Computed values

vdW-DF3-opt2 run on orthorhombic CuPS (space group #62) (remark: doubtful: it includes the strain energy of another functional's geometry) finished: heat of formation = -0.29 eV atom⁻¹
DFT-PBEsol run on trigonal gallium indium nitride (Ga5InN6) (space group #156) finished: heat of formation = -0.44 eV atom⁻¹